Task: estimate the DFT (LDA) result for the (010) surface of SnSiO4 (space group Cmmm) (9.7 Å film).
Answer: E_vac − E_CBM 6.08 eV